Calculations on the etch step (*O)3SiF + HBr(g) → (*O)2SiBrF + *OH (HBr breaking the Si-O back bond) on single-silanol-terminated (101) surface of α-cristobalite SiO2 with a hydroxyl density of 4.9 nm⁻² (computational cell spanning 1.63 nm² in the surface plane) with r2SCAN+rVV10 yield a zero-point vibrational energy (ZPVE) correction to the barrier height from the adsorbed state of 0.06 eV, a change in zero-point energy from the separated reactants to the transition state of 0.11 eV, a zero-point energy correction to the adsorption energy prior to reaction of 0.05 eV and a change in zero-point energy from the separated reactants to the product of 0.13 eV.